Simulation summary

At the r²SCAN level, BiMgO(AsO$_{4}$) (No. 2) shows a frequency of the highest phonon mode of 899 cm⁻¹, a highest zone-center longitudinal optical phonon frequency of 899 cm⁻¹, a ⟨ω$_{ph}$⟩ of 376 cm⁻¹, a Θ$_{D}$ from the first moment of the phonon DOS of 722 K, a widest phononic band gap of 151 cm⁻¹ and a zero-point energy correction of 70.0 meV atom⁻¹.
According to r²SCAN, BaBr$_{2}$·2H$_{2}$O (No. 15) has a frequency of the highest phonon mode of 3591 cm⁻¹, a highest zone-center longitudinal optical phonon frequency of 3591 cm⁻¹, a ⟨ω$_{ph}$⟩ of 843 cm⁻¹, a Θ$_{D}$ from the first moment of the phonon DOS of 1617 K, a widest phononic band gap of 1865 cm⁻¹ and a zero-point energy correction of 156.8 meV atom⁻¹.